DFT results

HSE06 run on BeZn2CdSeTe3 in #8 finished: ρ_calc = 5.447 g cm⁻³, mean nearest-neighbour distance = 2.506 Å, length of lattice vector a = 15.70 Å, b-axis lattice constant = 4.227 Å, lattice constant c = 7.369 Å, β (conventional cell) = 117.1 deg
HSE06 run on Mg2AgGa8 in P4/mmm, neutral Ga vacancy (site 2 of 3), 33-atom cell, from the pure elements (remark: doubtful: it includes the strain energy of another functional's geometry) finished: defect formation enthalpy ΔH_f = 0.46 eV
HSE06 run on LaFe2Ga9 in #191 finished: density of states within about 0.4 eV of the Fermi energy = 0.289 states/eV per atom
r²SCAN run on La3YLu4O12 in Pm (remark: doubtful: it includes the strain energy of another functional's geometry) finished: ΔE_f = -3.83 eV/atom
HSE12 run on Y3RhIn2Al3 in P-62m, (10-10) surface, 12.3 Å film finished: density of states within about 0.2 eV of the Fermi energy = 0.536 states/eV per atom
PBEsol run on TiIrCo6 in #123, neutral Co vacancy (next to 8 Co and 4 Ti), relative to the pure elements, supercell of 32 atoms finished: defect formation enthalpy ΔH_f = 1.84 eV
PBEsol run on Co2Pt in I4/mmm, (110) surface, 7.4 Å film finished: mean nearest-neighbour distance = 2.398 Å, film thickness t from the outermost nuclear positions = 5.658 Å, shortest interatomic contact = 2.304 Å
r²SCAN run on Mn3N in #187, (11-20) face, film 5.1 angstroms in thickness (remark: doubtful) finished: magnetic moment = 1.25 μB per atom
MS0 run on Sn3Bi12S19Cl2 in #8, intermediate defect pair (remark: doubtful) finished: theoretical largest gap near E_F = 0.860 eV
PBEsol run on Ga3Al2N2As3 in R3m, (11-20) surface, 7.3 Å film finished: ionisation energy = 5.14 eV
HSE06 run on SrPt2As2 in #14, (010) face, film 4.5 angstroms in thickness finished: theoretical E_gap = 0.00 eV; vs measured: bulk SrPt2As2 (incommensurate orthorhombic variant of CaBe2Ge2 type): band gap = 0 eV (a metal, no gap)
PBEsol run on full-Heusler Co2FeAl, Ag-on-Co substitution, dopant: Ag, 12.5% (remark: doubtful) finished: spin polarisation near the Fermi level = -33.43 %
r²SCAN run on In9SnBi2 in #123, neutral Sn antisite on the Bi site, periodic cell with 24 atoms finished: mean outward NN displacement Δr around the defect = -0.016 Å
PBEsol run on FePd6Cu2 in #69 finished: atomic volume = 13.6 Å^3/atom
r²SCAN+SOC run on Pd3Au4 in #71, neutral Pd vacancy (next to 9 Au and 3 Pd), periodic cell with 35 atoms finished: density of states within about 0.4 eV of the Fermi energy = 0.616 states/eV per atom
r²SCAN run on ScAu3 in #59, (100) face, film 4.8 angstroms in thickness finished: density of states within about 0.2 eV of the Fermi energy = 0.466 states/eV per atom
HISS run on CdGa4Bi4S in #160, (010) face, film 6.6 angstroms in thickness finished: theoretical minimum direct energy gap = 1.087 eV
PBEsol run on TiTaNb2C3 in #160, (11-20) face, film 4.7 angstroms in thickness finished: γ_surf = 3.53 J/m2
r²SCAN run on CaHf2Ni9 in C2/m, Fe substituting for Ni (site 2 of 3), 1 in 27 finished: length of lattice vector a = 8.412 Å, b-axis lattice constant = 4.858 Å, lattice constant c = 8.303 Å, avg. dopant–NN distance (6 neighbors) = 2.465 Å, relative change in volume per atom = 0.459 %
PBEsol run on L12 Fe3Ga, vanadium-on-Fe substitution, substituted fraction x = 1/24 (remark: doubtful) finished: density of states within about 0.4 eV of the Fermi energy = 0.678 states/eV per atom, spin polarisation near the Fermi level = -23.05 %, total spin moment m_s of the cell = 49.52 μ_B, largest single-site spin moment (m_max) = 2.421 μ_B
r²SCAN run on Ge3Si2C in #156, (11-20) face, film 5.6 angstroms in thickness (remark: doubtful: it includes the strain energy of another functional's geometry) finished: γ_surf = 0.87 J/m2
r²SCAN run on Ba4NiO6 in #167, neutral Ni self-interstitial, relative to the pure elements, supercell of 44 atoms finished: defect formation enthalpy ΔH_f = 1.09 eV
HSE06 run on Mg6RhIn2 in #157 (remark: doubtful) finished: density of states within about 0.4 eV of the Fermi energy = 0.322 states/eV per atom
PET-MAD-S 1.6 (machine-learned potential) run on Ba2SrIn in #1, Ca-on-Ba substitution (11-fold site), substituted fraction x = 1/16 finished: substitution energy = 0.15 eV
HISS run on Cd2HgZnSe4 in #38, neutral Hg vacancy, periodic cell with 32 atoms (remark: doubtful: the cells may be in different spin or electronic states, so their differences needn't come from the stated change) finished: theoretical largest gap near E_F = 1.162 eV
MS1 run on SrGa2S4 in I422 finished: m_e* = 0.45 m_e
r²SCAN run on CaIn2Ga2 in #139 finished: ΔE_f = -0.35 eV/atom
r²SCAN run on Zr2AgS4 in #227 finished: density of states within about 0.4 eV of the Fermi energy = 0.400 states/eV per atom
r²SCAN run on RhPdCuAl in F-43m, neutral Rh vacancy, 32-atom cell, from the pure elements finished: defect formation enthalpy ΔH_f = 1.55 eV
HSE06 run on AcOCl (actinium oxychloride) in #129, neutral O vacancy, periodic cell with 24 atoms finished: theoretical largest gap near E_F = 4.071 eV, theoretical ε(lowest unoccupied) − ε(highest occupied) = 1.633 eV
HISS+SOC run on In2PBi in #122, (110) face, film 6.7 angstroms in thickness (remark: doubtful: it includes the strain energy of another functional's geometry) finished: γ_surf = 0.52 J/m2
r²SCAN run on Cu2ZnSiSSe3 in #8, (010) face, film 15.4 angstroms in thickness finished: conduction band minimum below the vacuum level = 4.07 eV